Zr2Co3Si4 (Cmce)
functional: r2SCAN+rVV10
electronic density of states near the Fermi level (within about 0.4 eV): 0.510 states/eV per atom

CaLa2ZrO6(11-20) surface (#148), 8.9 Å film
functional: LDA
calculated band gap E_g: 3.28 eV

RhCo3Ni2 (P3m1), (11-20) surface, 3.8 Å film
functional: vdW-DF-C09
work function Φ: 4.29 eV

Sn2TiO4 (#135), palladium on the tin site, 1 in 8
functional: PBEsol
substitution energy: 2.42 eV

GeSi3 (Cmme)
functional: HSE06
calculated band gap E_g: 0.71 eV

PtZn (#59)
functional: LDA
electronic density of states near the Fermi level (within about 0.4 eV): 0.325 states/eV per atom

Fe3PtPd2(110) surface (#47), 6.5 Å film
functional: HSE06
remark: doubtful: it includes the strain energy of another functional's geometry
specific surface energy: 1.61 J/m2

corundum-type In2O3 (R-3c), Ca substituting for In, 1 in 16
functional: SevenNet-l3i5+D3(BJ) (machine-learned potential)
substitution energy: -1.84 eV

W3Si5C8 (#6), germanium on the carbon site (site 7 of 8), 1 in 16
functional: r2SCAN
substitution energy: 1.81 eV

Hf5ZrSi3 (#38)
functional: r2SCAN
electronic density of states near the Fermi level (within about 0.4 eV): 0.505 states/eV per atom
G_H: 90.15 GPa
Young's modulus (Voigt–Reuss–Hill average): 223.6 GPa
energy of mixing ΔE_mix (reference states: Hf2Si and Zr2Si, both in space group P-62m): -13.16 meV per atom
Voigt-Reuss-Hill Poisson ratio ν_VRH: 0.240
longitudinal sound speed in the polycrystalline material: 5.042 km/s

InGa2BAs4 (R3m), (11-20) surface, 9.8 Å film
functional: HSE06
calculated min. direct gap: 1.224 eV

Ga4Te2SeS, neutral gallium vacancy defect (site 6 of 8) in a sheet, 32-atom cell
functional: TM
remark: doubtful
work function Φ: 5.16 eV

SrAl2As2 (#166), zinc on the aluminum site, 1 in 14
functional: r2SCAN+D3(BJ)
calculated maximum gap around the Fermi energy: 0.257 eV
calculated energy separation between the highest filled and lowest empty states: 0.000 eV

Mg2ZrRh (P4mm)
functional: PET-MAD-S 1.6 (machine-learned potential)
remark: doubtful: it relaxed to a cell whose proportions differ from the given one's by over 8%
elastic stiffness coefficient c44: 44.32 GPa
Voigt-Reuss-Hill Poisson ratio ν_VRH: 0.291
longitudinal sound speed in the polycrystalline material: 4.544 km/s
isotropic aggregate V_S: 2.468 km/s
elastic Debye temperature θ_D: 305.0 K

Ti3Ga (Pm-3m), (111) surface, 11.5 Å film
functional: SG4
electronic density of states near the Fermi level (within about 0.2 eV): 1.456 states/eV per atom

AlPS2Se2 (#16), neutral aluminum vacancy defect (next to 4 S), 24-atom cell
functional: r2SCAN+D3(BJ)
net spin magnetisation per cell: 1 Bohr magnetons
maximum atom-resolved spin moment: 0.281 Bohr magnetons